formula; symmetry; case; functional; remark; result
Ta in hcp Ru at the symmetric tilt grain boundary with boundary plane (101̄3) and rotation axis [12̄10]; -; A = 0.67 nm² per solute; DFT-PBEsol; only its sign in r2SCAN was checked against measurements; change in ideal work of separation per segregant atom, Rice-Wang thermodynamic model, segregant remaining at its as-fractured site (negative if embrittling) 0.29 eV
the reaction Al(N(CH3)2)3F* → Al(N(CH3)2)2F* + N(CH3)2* on Al-terminated γ-TiAl(110); -; -; harmonic transition-state theory on optB88-vdW//rev-vdW-DF2; the same calculation in rev-vdW-DF2 missed its lab check on barriers; "log10 k_fwd (s⁻¹) at 200 °C 7.4; log10 k_fwd (s⁻¹) at 300 °C 8.4; log10 k_fwd (s⁻¹) at 400 °C 9.1; base-10 logarithm of the per-site reverse rate constant in s⁻¹ at 300 °C and unit coverages 3.0"
amorphous Ga-Zn-O with Ga:Zn = 1:2; -; "Ga atom (bonded to 5 O; 3.99 Å from the defect) at an O vacancy holding one H (charge +1; as H on metal; the missing O was bonded to 2 Ga and 1 Zn; nearest metals Ga at 1.8 Å, Zn at 1.9 Å, Zn at 2.5 Å, Ga at 3.2 Å and Zn at 3.6 Å)"; LAK on r2SCAN geometries; "such values missed their lab check; a learned potential made the glass; includes a lasting rearrangement of the glass; the sign means little, as η is near 1"; C_Q(⁷¹Ga) -31.1 MHz
freestanding anatase (I41/amd) TiO₂ (101) slab with 4 cation layers; -; under -2% biaxial strain, clean surfaces; LDA on r2SCAN+rVV10 geometries; not checked against measurements; "E_surf (mean of both faces, relative to the equally strained crystal) 0.76 J/m2; absolute vacuum-level difference between the two surfaces 0.01 eV"
gaseous Ni(dmap)2; -; dmap: 1-dimethylamino-2-propoxo; PBE0-D3(BJ); a ground state's spin is unsure; ET − ES 7.5 kJ/mol
the first transition state in the aqueous cleavage of the Hf-O bond of Hf(OH)3-OHf(OH)3 (a cluster model of HfO2) by NH3; -; "3 further explicit waters, etchant at 1 mol/L, a path on which the metal first binds the new group; at this point: Hf-N forms"; ωB97M-V/SMD//B3LYP-D4; -; "Hf-O Wiberg bond order (bond to the leaving group) 0.44; q_IAO(central Hf) 1.76 e; q_IAO(leaving O) -0.83 e; forming-bond Hf–N Wiberg index 0.09"
the gas-phase reaction Ir(Me-amd)(C2H4)2 → Ir(Me-amd)(C2H4) + C2H4; -; Me-amd: N,N'-dimethylacetamidinato; a collision-limit estimate on ωB97M-V//PBE0-D3(BJ); not checked against measurements; "log10 of an upper bound on the high-pressure rate constant in s⁻¹ at 200 °C -3.0; log10 of an upper bound on the high-pressure rate constant in s⁻¹ at 300 °C 0.8; log10 of an upper bound on the high-pressure rate constant in s⁻¹ at 400 °C 3.4"
aqueous equilibrium [Pb(H2O)6]²⁺ + C2H4O7P2⁴⁻ ⇌ [Pb(C2H4O7P2)(H2O)]²⁻ + 5 H2O; -; ligand, in any protonation state: 1-hydroxyethane-1,1-diphosphonate; ωB97M-V/SMD//B3LYP-D4 with no outer waters; "this method missed its lab check; the method's mean absolute error on like measurements is 8.1 log units"; "log₁₀ K_bind (25 °C) 33.2; standard Gibbs free energy of reaction at 25 °C -189.7 kJ/mol"
unsupported (100) nanosheet comprising 6 cationic layers of antipolar Pbca-HfO₂; -; orientation given for a 10.0 × 5.2 × 5.0 Å bulk cell, each surface carrying 1 adsorbed NH₃ per 26 Å²; r2SCAN+rVV10; not checked against measurements; "Δd_1,2/d_bulk (cation layers counted from the surface, average of both surfaces) -1.8 %; Δd_2,3/d_bulk (cation layers counted from the surface, average of both surfaces) 0.1 %; Δd_3,4/d_bulk (cation layers counted from the surface, average of both surfaces) -0.1 %"
K + Rb system (two neutral atoms in free space); -; lowest-lying state found, unrestricted orbitals; scalar-relativistic r2SCAN; -; number of excess majority-spin electrons at a distance of 3.5 Å 0.00
Si(001)-2×1 surface with a single subsurface Ga atom beneath the reactive site, otherwise clean; -; reaction H* + H* → H2(g) (recombinative desorption) at neighbouring atoms of two dimers in one row (Si-H and Si-H), 2.36 nm² surface cell; r2SCAN+rVV10; "not checked against measurements; a bare dimer is flat rather than buckled in some state"; reaction energy with products still adsorbed 2.07 eV
gas-phase reaction RuCl4 → RuCl3 + Cl; -; -; ωB97M(2)//PBE0-D3(BJ); "not checked against measurements; a ground state's spin is unsure"; bond dissociation enthalpy at 298 K 256.6 kJ/mol
gas-phase dissociation Ru(dmbd)(CO)2⁺ → Ru(dmbd)(CO)⁺ + CO; -; dmbd: 2,3-dimethylbutadiene; ωB97M-V//ωB97X-D3(BJ); "not checked against measurements; far from the other functionals"; fragmentation energy at 0 K 1.66 eV
non-crystalline In–Ga–Zn oxide with [In]:[Ga]:[Zn] = 3:1:1; -; "In atom (neighbours O at 2.01, 2.04, 2.12, 2.23 and 2.31 Å; nearest metal In at 3.27 Å; 2.28 Å from the defect) at an O vacancy (charge +1; the missing O was bonded to 3 In; nearest metals In at 2.0 Å, In at 2.1 Å, In at 2.3 Å, In at 3.3 Å and Ga at 3.6 Å)"; HSE06 on r2SCAN geometries; "not checked against measurements; a learned potential made the glass; it may ionize in a larger cell; this method's Ga and In couplings were 30 to 70% too small in two measured radicals; the isotropic part lacks core polarization; this form is never the stable one in HSE06"; "a_iso(¹¹⁵In) 175 MHz; principal value of A(¹¹⁵In) with the smallest magnitude 169 MHz; intermediate-magnitude principal value of the ¹¹⁵In hyperfine tensor 170 MHz; largest-magnitude principal value of the ¹¹⁵In hyperfine tensor 186 MHz"
one N atom replacing one O atom in amorphous In-Ga-Zn oxide (In:Ga:Zn atomic ratio 3:1:2); -; on the oxygen site formerly bound to gallium at 1.85 Å, zinc at 2.02 and 2.05 Å and indium at 2.11 Å; DFT-r2SCAN; "a learned potential made the glass; not checked against measurements, and a related check on crystals missed; the RPA puts such levels lower in energy; one site in one model; includes a lasting rearrangement of the glass"; trap depth Ec − Et (+/-) 0.25 eV
an isolated pair of neutral F and Ar atoms; -; lowest electronic state found, head-on collision, by centre-of-mass energy; scalar-relativistic LDA; not checked against measurements; "minimum interatomic separation R_min in a collision at 1 eV 1.630 Å; minimum interatomic separation R_min in a collision at 3 eV 1.475 Å; minimum interatomic separation R_min in a collision at 10 eV 1.225 Å; minimum interatomic separation R_min in a collision at 30 eV 0.986 Å; minimum interatomic separation R_min in a collision at 100 eV 0.760 Å; minimum interatomic separation R_min in a collision at 300 eV 0.569 Å"
ion-pair production in the gas phase (e + YOF → YF⁺ + O⁻ + e); -; -; CCSD(T)//ωB97X-D3(BJ); not checked against measurements; 0 K thermochemical limit for the reaction 11.33 eV
clean amorphous InGaZnO₄; -; "Cl atom (bonded to Ta; Cl-Ta 2.32 Å) of intact adsorbed TaCl5, surface concentration Γ = 0.86 nm⁻²"; r2SCAN on r2SCAN+rVV10 geometries; "one small patch, and a learned potential made the glass; partly dissociated, with a bond stretched by over 18%; a bond of the surface opens"; "ground-state partial charge on Cl from Bader analysis -0.54 e; Bader charge on Cl in the core-hole state, including the charge of the hole 0.10 e; Bader electrons gained by the adsorbate upon core-hole creation (overestimates the charge transfer) 0.26"
non-crystalline In–Ga–Zn oxide with [In]:[Ga]:[Zn] = 1:3:2; -; O atom (bonded to 2 In and 2 Ga at 1.84 to 2.61 Å), defect-free, melt-quenched sample 1; HSE06 on r2SCAN geometries; "such values missed their lab check; a learned potential made the glass"; ¹⁷O quadrupolar coupling constant C_Q 5.67 MHz
bare (111)-oriented copper surface; -; "F atom (bonded to C; F-C 1.35 Å; one of 2 alike) of intact adsorbed hexafluorobutadiene, surface concentration Γ = 1.14 nm⁻²"; PBEsol ΔSCF on r2SCAN+rVV10 geometries; its lab check passed, but had no case like this; binding energy Eb of the fluorine 1s level with respect to the Fermi energy after calibration to one experimental line 686.61 eV
gas-phase negative ion formation via e⁻ + GeH₃F → GeH₃⁻ + F; -; -; r2SCAN-D4//ωB97X-D3(BJ); not checked against measurements; 0 K thermochemical limit for the reaction 3.68 eV
gas-phase ion-pair formation e⁻ + In(OMe)3 → In(OMe)2⁻ + OCH3⁺ (rearranged) + e⁻; -; -; CCSD(T)//ωB97X-D3(BJ); not checked against measurements; 0 K thermochemical limit for the reaction 7.48 eV
h-boron nitride; -; Wᵢ; DD-RSH-CAM; "a lower state may be missing; this method missed its lab check on levels"; "zero-phonon transition energy for hole capture by the q = 0 defect 3.54 eV; lattice reorganization energy λ (h⁺ capture, initial q = 0) 0.31 eV; avg. phonon energy (h⁺ capture at q = 0) 135 meV; lower limit on the Huang–Rhys factor for hole capture by a center of charge 0 2.3; classical energy barrier for hole capture by multiphonon emission at charge 0 8.49 eV; peak photon energy emitted if hole capture by the 0 charge state is radiative 3.23 eV"
zirconium diboride (ZrB₂); P6/mmm; AlB₂ prototype, fully relaxed shear in the (0001)[11̄00] slip system; DFT-r2SCAN; -; "Cauchy shear stress τ under 1.4% shear deformation 3.59 GPa; Cauchy shear stress τ under 3.5% shear deformation 8.91 GPa; Cauchy shear stress τ under 7% shear deformation 17.4 GPa; Cauchy shear stress τ under 10.5% shear deformation 25.0 GPa; Cauchy shear stress τ under 14% shear deformation 31.4 GPa; Cauchy shear stress τ under 17.5% shear deformation 36.4 GPa"